Task: estimate the PET-OMat-S (machine-learned potential) result for PbSiS₄ (I4̄, #82) (remark: doubtful: it relaxed to a cell whose proportions differ from the given one's by over 8%).
Answer: frequency of the lowest Γ-point optical mode (negative values denote imaginary frequencies) 71.78 cm^-1

Q: What does r2SCAN give for Al₂CoRu (P4/mmm, #123) (+4.5% shear deformation between [110] and [001])?
A: The frequency of the lowest Γ-point optical mode (negative values denote imaginary frequencies) is 185.7 cm^-1.

Task: estimate the optB88-vdW result for Zr₃HfSe₈ (P3̄m1, #164).
Answer: frequency of the lowest Γ-point optical mode (negative values denote imaginary frequencies) 56.62 cm^-1

Q: What does PBE give for SnBaN₃ (Pm3̄m, #221) (at 3 GPa)?
A: The frequency of the lowest Γ-point optical mode (negative values denote imaginary frequencies) is 119.7 cm^-1.

Task: estimate the MACE-MPA-0 (machine-learned potential) result for Sn₂NbO₆ (P3̄m1, #164) (remark: doubtful: it relaxed to a cell whose proportions differ from the given one's by over 8%).
Answer: frequency of the lowest Γ-point optical mode (negative values denote imaginary frequencies) 75.40 cm^-1

Q: What does EAM (force field) give for Ta₂Zr (I4/mmm, #139) (ε_[001] = +3%, uniaxial)?
A: The frequency of the lowest Γ-point optical mode (negative values denote imaginary frequencies) is 121.5 cm^-1.

Task: estimate the MACE-MPA-0 (machine-learned potential) result for AlInSrO₄ (R3m, #160).
Answer: frequency of the lowest Γ-point optical mode (negative values denote imaginary frequencies) 66.92 cm^-1

Q: What does LDA give for trigonal Te (P3₂21, #154) (ε_[11̄00] = -3%, uniaxial)?
A: The frequency of the lowest Γ-point optical mode (negative values denote imaginary frequencies) is 75.06 cm^-1.